Computed values

formula	system	functional	remark	¹¹⁵In nuclear quadrupole coupling constant (C_Q) [MHz]	EFG asymmetry parameter η
a-InGaZnO (In:Ga:Zn = 1:1:2)	In atom (bonded to 4 O and 1 H; to 4 O without the defect; 2.15 Å from the defect) at interstitial H (charge -1; as H on metal; nearest metals Zn at 1.7 Å, Zn at 1.9 Å, In at 2.2 Å, Zn at 2.7 Å and Ga at 3.5 Å)	r²SCAN	such values missed their lab check, which had only other elements; a learned potential made the glass; usually not the lowest form at this charge	-174	0.89